Compound  Space group  Case  Functional  Result
trigonal BaK2S2  P-3m1, no. 164  -  MACE-MPA-0 (machine-learned potential)  bulk modulus K 24 GPa
rhombohedral Ga5AlN6  R3, no. 146  -1.6% biaxial strain in the (0001) plane  PBEsol  electron band mass 0.21 m₀